Calculated properties

## Si vacancy close to the Si(001)/SiO2 interface in model no. 3, 2.1 Å into the Si from interface 1, at a site bonded to 4 Si
TASK results
remark: one site in one model; one charge is only metastable; the defect moves or rebonds away from this site; includes a wider rearrangement of the stack; its rebonding leaves an atom further out short of a bond; the same calculation in HSE06 missed its lab check
transition level above valence band of Si (+2/+1): -0.46 eV
transition level above valence band of Si (-1/-2): 1.12 eV

## O_i near the interfaces of the HfO2/SiO2/Si(110) stack, 1.1 Å into the amorphous HfO2 from interface 3, the second interface of SiO2 with HfO2, bonded to 3 Hf + 1 O at charge 0, bonded to 2 Hf at charge -2
TASK results
remark: one site in one model; one charge is only metastable; the same calculation in HSE06 missed its lab check
transition level above valence band of Si (0/-1): -1.07 eV

## H-decorated V_Si near the Si3N4/Si(001) interface, depth in Si = 3.8 Å, relative to interface 1
r2SCAN results
remark: one site in one model; one charge is only metastable; the passivant doesn't stay bonded at the defect; includes a wider rearrangement of the stack; its rebonding leaves an atom further out short of a bond; the same calculation in HSE06 missed its lab check
transition level above valence band of Si (+3/+2): -0.65 eV
transition level above valence band of Si (+2/+1): -0.33 eV

## an O vacancy with added F near the interface of Si4O5N2 on Si(001), 1.5 Å into the amorphous Si4O5N2 from interface 1
TASK results
remark: one site in one model; one charge is only metastable; the passivant doesn't stay bonded at the defect; its rebonding leaves an atom further out short of a bond; the same calculation in HSE06 missed its lab check
transition level above valence band of Si (+1/0): 1.18 eV